[PBEsol] ordered Zr0.5Ti0.5Si (0 1 0) surface (space group #11), film 7.4 angstroms in thickness: density of states within about 0.2 eV of the Fermi level = 0.586 states/eV per atom